First-principles data

| crystal | symmetry | case | theory | remark | result |
|---|---|---|---|---|---|
| HfRh3 | Pm-3m | at 10 GPa | PBEsol | without LO-TO splitting | highest optical phonon frequency at Γ 233 cm⁻¹ |
| NbVS4 | - | two-dimensional crystal | PBE | - | a 3.282 Å; cell parameter along the b axis 5.665 Å; mean nearest-neighbour (NN) spacing 2.411 Å; thickness excluding van der Waals radii 3.102 Å; shortest center-to-vertex distance in the S coordination polyhedron 2.402 Å; first-shell S bond distance (max.) 2.467 Å |
| orthorhombic ordered Sn0.5Ge0.5O2 | #65 | - | PBE | - | K_0 173 GPa |
| rhombohedral MgSnN2 (magnesium tin nitride) | #160 | - | BLYP | - | lowest optical phonon frequency at Γ (imaginary shown as negative) 120.8 cm⁻¹ |